formula & symmetry & case & theory & remark & result \\
\hline
ZnInGaO4 & R3m & Au on In's site, ordered model, charge +2, no free-carrier scattering, averaged over directions & PBEsol (partly with r²SCAN force constants) + T-matrix and Boltzmann transport & the same calculation in r2SCAN missed its lab check on dopants that give free carriers; the defect's scattering is probably a little low; the change in the bonds probably reaches beyond the atoms calculated; the real, disordered material conducts heat much less well & lattice thermal conductivity at 300 K (1e17 defects/cm³) 23.2 W/(m K); lattice thermal conductivity at 300 K (1e18 defects/cm³) 23.2 W/(m K); lattice thermal conductivity at 300 K (1e19 defects/cm³) 22.7 W/(m K); lattice thermal conductivity at 300 K (1e20 defects/cm³) 19.6 W/(m K); lattice thermal conductivity at 300 K (1e21 defects/cm³) 11.6 W/(m K) \\
Hf(NEtMe)4 adsorbed on bare Ir(111) & - & coverage 0.63 per nm², intact & rev-vdW-DF2 & the same calculation in r2SCAN+rVV10 missed its lab check & adsorption energy (negative if bound) -3.05 eV \\
amorphous indium-gallium oxide (3:1 In:Ga) & - & O atom (bonded to 3 In and 1 Ga; 2.95 Å from the defect) at an O vacancy (charge 0; the missing O was bonded to 2 In and 1 Ga; nearest metals Ga at 1.6 Å, In at 2.0 Å, In at 2.2 Å, Ga at 3.0 Å and In at 3.5 Å) & r2SCAN & such values missed their lab check; a learned potential made the glass & quadrupole coupling C_Q of ¹⁷O 1.14 MHz; field-gradient asymmetry η 0.32 \\
H transfer from adsorbed SiH4 to the Ni/Si-terminated NiSi(010) surface (unit cell with b < a < c) to give SiH3* and H* & - & - & RPBE//rev-vdW-DF2 & not checked against measurements; a pose with a barely broken bond is lower & reaction energy (each species adsorbed separately) -0.51 eV \\
the gas-phase reaction SeCl(NHtBu) → SeCl + NHtBu & - & - & a collision-limit estimate on ωB97M(2)//PBE0-D3(BJ) & not checked against measurements & log10 of an upper bound on the high-pressure rate constant in s⁻¹ (200 °C) -9.8; log10 of an upper bound on the high-pressure rate constant in s⁻¹ (300 °C) -4.9; log10 of an upper bound on the high-pressure rate constant in s⁻¹ (400 °C) -1.4 \\
clean Mo(110) surface & - & reaction MoO2Cl2 → MoOCl2* + O* at a full inhibitor layer of trichloro(propyl)silane (bound by Si(nPr)Cl3 → SiC3H7* + 3 Cl*; 2.0 per nm²), 1.54 nm² cell & r²SCAN+rVV10 & the inhibitors move aside, over an unknown barrier & reacting Mo-O distance at the transition state (shorter of two) 2.01 Å; reacting Mo-O distance at the transition state (longer of two) 2.74 Å \\
surface reaction *HF → *F + *H on the Ru(0001) surface already carrying 9.8 fluorine atoms per nm² & - & 1.02 nm² cell & rev-vdW-DF2 & this method missed its lab check on clean surfaces' barriers; the barrier may be too high, as the path starts above the reactants' lowest state; the layer rearranges into a higher form than its reference, and a lower one may exist; it binds differently on the clean surface & energy of the transition state less that on the clean surface, both relative to the gas 0.75 eV \\
Si & - & Ru interstitial (Ru(i)), charge 0, spin 1, about Td symmetry, nucleus: Si with 4 Si at 2.33 to 2.39 Å and 1 Ru at 2.44 Å, 2.44 Å from the atom with the most spin, mean of 4 alike & DD-PBE0 on HSE06 geometries & the isotropic part lacks core polarization & isotropic ²⁹Si hyperfine coupling a -6.09 MHz; axial ²⁹Si hyperfine coupling b (A∥ = a + 2b) 4.18 MHz \\
clean W(110) surface & - & tricarbonyl(1,3-cyclohexadiene)ruthenium adsorbed, 1.13 nm² cell, gas at 10 Pa & transition-state theory on rev-vdW-DF2//r²SCAN+rVV10 & this method missed its lab check on desorption & log10 of the equilibrium fractional coverage by the intact molecule, ignoring reactions (250 °C) 0.0 \\
one Mo atom on free-standing monolayer 1T-PtSe2 with two Se vacancies, one in each face and as close as they can be & - & at the transition state for passing through & r²SCAN+rVV10 & - & deformation energy of the sheet 4.34 eV \\
the gas-phase reaction Sb(OEt)3 → Sb(OH)(OEt)2 + C2H4 & - & - & PBE0-D3(BJ) & not checked against measurements & reaction enthalpy at 298 K 65.6 kJ/mol; reaction entropy at 298 K and 1 bar 162 J/(mol K) \\
reactant complex of the gas-phase protolysis Ir(EtCp)(cod) + CH3OH → Ir(CH3O)(cod) + EtCpH & - & singlet; EtCpH: 1-ethylcyclopentadiene, cod: 1,5-cyclooctadiene & r²SCAN-D4//ωB97X-D3(BJ) & not checked against measurements & enthalpy at 298 K relative to the separated reactants -26.6 kJ/mol \\
the aqueous equilibrium [CrF3(H2O)3] + F⁻ ⇌ [CrF4(H2O)2]⁻ + H2O & - & - & ωB97M-V/C-PCM//B3LYP-D4 with no outer waters & the same calculation in ωB97M-V/SMD missed its lab check; a structure keeps a stray imaginary mode & log10 of the binding constant at 25 °C 16.0 \\
the aqueous cleavage of the Si-O bond of Si(OSiH3)2(OH)-OSiH3 (a cluster model of SiO2) by HF with H3PO4 & - & 3 further explicit waters, etchant at 1 mol/L, its parts already together, associative path & ωB97M-V/C-PCM//B3LYP-D4 & this method missed its lab check & Gibbs energy of the reactant complex relative to the separated reactants (25 °C) 43.8 kJ/mol; Gibbs energy of the first transition state relative to the separated reactants (Si-F forms, 25 °C) 68.3 kJ/mol; Gibbs energy of the first intermediate relative to the separated reactants (adduct, 25 °C) 54.6 kJ/mol; Gibbs energy of the second intermediate relative to the separated reactants (adduct, 25 °C) 44.2 kJ/mol; Gibbs energy of the third transition state relative to the separated reactants (Si-O breaks, 25 °C) 46.1 kJ/mol; Gibbs energy of the product complex relative to the separated reactants (25 °C) 27.2 kJ/mol \\
gas-phase reaction SnH3(NEt2) → SnH3(NHEt) + C2H4 & - & - & ωB97M-V//PBE0-D3(BJ) & not checked against measurements & activation enthalpy at 298 K (one step) 260.3 kJ/mol; Gibbs energy of activation at 298 K and 1 bar (one step) 260 kJ/mol; Gibbs energy of activation at 500 K and 1 bar (one step) 260 kJ/mol; Gibbs energy of activation at 700 K and 1 bar (one step) 260 kJ/mol \\
amorphous indium-gallium oxide (1:2 In:Ga) & - & O atom (bonded to 3 In and 1 Ga; to 2 In and 1 Ga without the defect; 2.74 Å from the defect) at an O vacancy (charge +2; the missing O was bonded to 4 In; nearest metals In at 2.0 Å, In at 2.2 Å, In at 2.5 Å, Ga at 3.2 Å and In at 3.5 Å) & r2SCAN & such values missed their lab check; a learned potential made the glass; includes a lasting rearrangement of the glass & quadrupole coupling C_Q of ¹⁷O 6.16 MHz; field-gradient asymmetry η 0.17 \\
Ni(EtCp) adsorbed on Ni-terminated δ-Ni2Si(100) (axes b < a < c) & - & - & optB88-vdW//rev-vdW-DF2 & the same calculation in rev-vdW-DF2 missed its lab check & formation energy (against Ni(s), CH4(g) and H2(g)) 5.19 eV \\
non-crystalline MgAl2O4 & - & reaction Mg-O + H2O → Mg-OH + H-O of one molecule with one Mg-O bond, at one 2.08 Å bond picked as typical, with the attacked Mg bonded to 5 O, and the leaving O to 1 Al and 3 Mg at angles of 89°, 109° and 128° to the bond & PBE0-D3(BJ) on r²SCAN+rVV10 geometries & the same calculation in r2SCAN+rVV10 missed its lab check on reaction energies; a learned potential made the glass; other bonds change too; the search is unsure in glasses with a metal & reaction energy (from the free gas and the empty glass, negative if favourable) 0.70 eV \\
fragmentation of adsorbed CHOH into CH and OH adspecies on Si-terminated NbSi2(10-12) & - & - & harmonic transition-state theory on RPBE//rev-vdW-DF2 & the surface itself rearranges & log10 of the forward rate constant in s⁻¹ (200 °C) 8.8; log10 of the forward rate constant in s⁻¹ (300 °C) 9.6; log10 of the forward rate constant in s⁻¹ (400 °C) 10.2 \\
β-phase Si3N4(0001) with surface group densities of 6.0 nm⁻² (NH2) and 6.0 nm⁻² (NH) & - & reaction N-H* + Si2H6 → N-SiH3* + SiH4 (first ligand exchange), 1.50 nm² cell & ωB97M-V//r²SCAN+rVV10 with a CCSD(T) cluster correction & not checked against measurements & adsorption energy before reaction (negative if bound) -0.42 eV; reaction energy (from the separated reactants to the separated products) -0.80 eV; reaction energy (from the separated reactants to the adsorbed products, before desorption) -1.06 eV; desorption energy of the gaseous product 0.25 eV \\
tetragonal (P42/nmc) HfO2 with Ti on 12.5% of the cation sites & - & clamped to the polar phase's (111) plane at 0% biaxial strain, in its own lowest orientation, one quasi-random Hf28Ti4O64 cell & r2SCAN & not checked against measurements; the tetragonal cell is distorted, and is tetragonal only on average & shortest edge of the pseudocubic cell 5.039 Å; middle edge of the pseudocubic cell 5.072 Å; longest edge of the pseudocubic cell 5.237 Å \\
one added water molecule (whole or as two hydroxyls) in amorphous In-Zn oxide (In:Zn = 1:1) & - & at a site beside a void where it rests at charge 0 as two hydroxyls, with O bonded to Zn at 1.95 Å, Zn at 2.12 Å, In at 2.15 Å, and O bonded to Zn at 2.01 Å, Zn at 2.14 Å, Zn at 2.23 Å, Fermi level at the conduction band minimum, against water vapour & DD-PBE0 & a learned potential made the glass; not checked against measurements, and a related check on crystals missed; without dispersion; one site in one model; includes a lasting rearrangement of the glass & formation energy (charge 0) -0.62 eV \\
H interstitial near the interfaces of Hf0.5Zr0.5O2 on SiO2 on Si(001) & - & 1.4 Å into the amorphous Hf0.5Zr0.5O2 from interface 3, the second interface of SiO2 with Hf0.5Zr0.5O2, bonded to 1 O at charge +1, bonded to 2 Hf + 1 Zr at charge -1 & HSE06 & one site in one model; its depth differs with its charge & net spin moment (charge state -1) 0.00 μB; length of the H atom's shortest bond, to Hf (charge state -1) 2.003 Å; intrinsic atomic orbital (IAO) charge of the H atom (charge state -1) -0.33 e \\
isolated neutral B–Kr atom pair & - & lowest electronic state found, relative to the separate atoms & scalar-relativistic MP2 & not checked against measurements & interaction energy (2.6 Å apart) 0.202 eV; interaction energy (2.8 Å apart) 0.091 eV; interaction energy (3 Å apart) 0.030 eV \\